Q: What does RPBE on r2SCAN+rVV10 geometries give for (001)-oriented polar orthorhombic Hf0.5Zr0.5O2 (space group Pca2_1) between short-circuited (110)-oriented molybdenum electrodes (8 cation planes thick, ordered alloy, bcc Mo strained to fit the film, abrupt single-domain model, polarization counted from cubic fluorite, polarized from bottom to top, with one added O atom between cation planes 2 and 3 from the bottom, one per 79 Å², neutral cell) (remark: not checked against measurements)?
A: The added-O formation energy with O2 at 0 K as reference, no corrections is 1.74 eV.

Task: estimate the RPBE on r2SCAN+rVV10 geometries result for a shorted capacitor of polar (Pca21) Hf0.5Zr0.5O2 (001) between Ti-ended TiN(111) electrodes (8 cation planes thick, ordered alloy, rock-salt TiN strained to fit the film, abrupt single-domain model, polarization counted from cubic fluorite, polarized from bottom to top, with one added O atom between cation planes 3 and 4 from the bottom, one per 79 Å², neutral cell) (remark: not checked against measurements; the film became distorted at an interface).
Answer: added-O formation energy with O2 at 0 K as reference, no corrections -2.26 eV